Simulation summary

DFT-r2SCAN predicts that Cu₂ScC₂ [P3̄m1] has a magnetic moment per atom of 0.00 μB/atom. DFT-r2SCAN predicts that RuMg₂Tb₂ [I4/mmm] (remark: 4f moments left out) has a magnetic moment per atom of 0.00 μB/atom. DFT-r2SCAN gives Li3AuO [Pm-3m] a magnetic moment per atom of 0.00 μB/atom. DFT-r2SCAN gives LaKF₄ [R3̄m] a magnetic moment per atom of 0.00 μB/atom. DFT-r2SCAN gives UMn4B4 [Immm] a magnetic moment per atom of 0.70 μB/atom. DFT-PBE predicts that ZnBaSbH [P4/nmm] has a magnetic moment per atom of 0.00 μB/atom. DFT-r2SCAN predicts that Be₅Ni₄ThSi₄ [I4/mcm] has a magnetic moment per atom of 0.00 μB/atom. DFT-r2SCAN gives VAlLiN₃ [Cc] a magnetic moment per atom of 0.00 μB/atom.